Calculated properties

| compound | space group | functional | result |
|---|---|---|---|
| ScPd4Au5 | P-1 | r2SCAN | number of electrons in occupied 3d states per Sc atom 1.7; Sc 3d-band center vs. E_F (occupied states) -3.11 eV; number of electrons in occupied 4d states per Pd atom 9.4; Pd 4d-band center vs. E_F (occupied states) -2.48 eV; number of electrons in occupied 5d states per Au atom 9.7; Au 5d-band center vs. E_F (occupied states) -4.40 eV |
| Nb5RuIr4 | P4/mmm | r2SCAN | number of electrons in occupied 4d states per Nb atom 4.1; Nb 4d-band center vs. E_F (occupied states) -2.72 eV; number of electrons in occupied 4d states per Ru atom 7.3; Ru 4d-band center vs. E_F (occupied states) -2.58 eV; number of electrons in occupied 5d states per Ir atom 7.9; Ir 5d-band center vs. E_F (occupied states) -3.26 eV |
| CaFeIn4 | Pmma | r2SCAN | number of electrons in occupied 3d states per Fe atom 6.8; Fe 3d-band center vs. E_F (occupied states) -2.61 eV; number of electrons in occupied 5s states per In atom 1.2; In 5s-band center vs. E_F (occupied states) -5.62 eV; number of electrons in occupied 5p states per In atom 2.3; In 5p-band center vs. E_F (occupied states) -3.19 eV |
| FrSbBrF3 | P-1 | r2SCAN | number of electrons in occupied 2p states per F atom 5.6; VBM-referenced center of mass of the occupied F 2p partial DOS -3.92 eV |
| wurtzite indium phosphide | - | r2SCAN+rVV10 | number of electrons in occupied 5s states per In atom 1.0; VBM-referenced center of mass of the occupied In 5s partial DOS -6.09 eV; number of electrons in occupied 5p states per In atom 1.7; number of electrons in occupied 3p states per P atom 3.9; VBM-referenced center of mass of the occupied P 3p partial DOS -2.60 eV |
| NbRuPd2 | Pmma | r2SCAN | number of electrons in occupied 4d states per Nb atom 4.0; Nb 4d-band center vs. E_F (occupied states) -3.16 eV; number of electrons in occupied 4d states per Ru atom 7.3; Ru 4d-band center vs. E_F (occupied states) -2.69 eV; number of electrons in occupied 4d states per Pd atom 9.2; Pd 4d-band center vs. E_F (occupied states) -3.35 eV |
| ScNi6Ge6 | P6/mmm | r2SCAN | number of electrons in occupied 3d states per Sc atom 2.1; Sc 3d-band center vs. E_F (occupied states) -2.71 eV; number of electrons in occupied 3d states per Ni atom 8.9; Ni 3d-band center vs. E_F (occupied states) -2.33 eV; number of electrons in occupied 4s states per Ge atom 1.5; Ge 4s-band center vs. E_F (occupied states) -9.39 eV |
| Rb2CrBr4Cl2 | Cmme | r2SCAN+U+rVV10 | number of electrons in occupied 4p states per Rb atom 6.0; VBM-referenced center of mass of the occupied Rb 4p partial DOS -9.16 eV; number of electrons in occupied 3d states per Cr atom 4.6; VBM-referenced center of mass of the occupied Cr 3d partial DOS -2.14 eV; number of electrons in occupied 4p states per Br atom 5.4; VBM-referenced center of mass of the occupied Br 4p partial DOS -1.71 eV |